Calculated properties

Calculations on the ligand transfer F* + SiCl2(CH3)2 → Cl* + SiFCl(CH3)2, which hands Cl to the added Zr atom (originally bonded to 6 F) on β-ZrF4(100) with one added ZrF4 unit (surface area of 1.54 nm² per cell) with ωB97M-V//r2SCAN+rVV10 (remark: not checked against measurements) yield an adsorption energy before reaction (negative if bound) of -0.66 eV, a reaction energy (from the separated reactants to the separated products) of 0.02 eV, a reaction energy (from the separated reactants to the adsorbed products, before desorption) of -0.90 eV, a desorption energy of the gaseous product of 0.92 eV and a reaction energy (from the separated reactants to the separated products, in the surface's lowest form found) of -0.17 eV. Calculations on the etch step *Al + *OH + HBr(g) → *Al-Br + H2O(g) (HBr turning OH into H2O) on amorphous Al2O3 with 7.2 OH per nm² (1.11 nm² cell) with HSE06-D3(BJ)//r2SCAN+rVV10 (remark: not checked against measurements; one patch of a glass that a learned potential made; the surface is metastable, as it has a lower form) yield an adsorption energy before reaction (negative if bound) of -0.54 eV and a reaction energy (from the separated reactants to the separated products, at the best site found) of -0.64 eV. Calculations on the reaction SiH2Cl2(g) → SiHCl2* + H* (dissociative adsorption; SiHCl2 goes to the C atom and H to the Si atom) at an atom of a step's edge and the lower terrace's nearest (bare C and bare Si) on otherwise H-covered 4H-SiC(0001) with bilayer steps (2.62 nm² cell) with RPBE//r2SCAN+rVV10 (remark: not checked against measurements) yield an adsorption energy before reaction (negative if bound) of 0.32 eV and a reaction energy (from the separated reactants to the product) of -2.16 eV. With HSE06-D3(BJ)//r2SCAN+rVV10, we obtain for the etch step (*Si)SiF3 + HCl(g) → *SiH + SiClF3(g) (HCl breaking the last Si-Si back bond; once the site has reacted with 2 HF) on Si(111) with every top Si atom bearing a single H (surface area of 1.15 nm² per cell) (remark: not checked against measurements) an adsorption energy before reaction (negative if bound) of -0.23 eV and a reaction energy (from the separated reactants to the separated products, at the best site found) of -1.06 eV.